Computed values

## fivefold-coordinated site on CrF3(01-12), reaction Cr(CH3)2* + F* + CH4(g) → Cr(CH3)3* + HF(g) at a top Cr atom (originally bonded to 5 F), 1.27 nm² cell
RPBE//r2SCAN+rVV10 results
remark: not checked against measurements; a state may be metastable; includes a rearrangement of the surface; its electronic state is in doubt
energy of reaction for ligand uptake: 2.86 eV

## SiO2 (nitrided) on SiC (4H polytype, polar planes), Si atom (bonded to 1 H at 1.74 Å and 4 C at 1.90 to 1.98 Å; bonded to the added H; 3.2 Å into the 4H-SiC from the interface at the Si face (0001) of 4H-SiC) at interstitial H (charge -1; 2.5 Å into the 4H-SiC from the interface at the Si face (0001) of 4H-SiC) in a stack
HSE06 ΔSCF results
remark: atoms' shifts narrowly missed their lab check; one small model of the interface; the frozen core made Si's shifts 12% too large in test molecules
Si 2p core-level shift (CLS) referenced to the average binding energy inside the 4H-SiC with the defect absent: -0.46 eV